low-cristobalite SiO₂(101) (single-silanol coverage: 4.9 nm⁻²), band of the symmetric C-H stretch of CH2 bonded to two C (one mode per cell) at the reacting site before the step O-Ru(EtCp)* + N2H4 → O-Ru(NHNH2)* + EtCpH (earlier: Ru(EtCp)(dmpd) binds at O-H and loses dmpd as Hdmpd; dmpd = 2,4-dimethylpentadienyl), cell area 1.6 nm² by rev-vdW-DF2 -> bond length averaged over the stretching bonds 1.108 angstrom